DFT results

According to r2SCAN+rVV10, MnC6N2H4Br2 (P21) has an elastic constant (C46) of -5.5 GPa.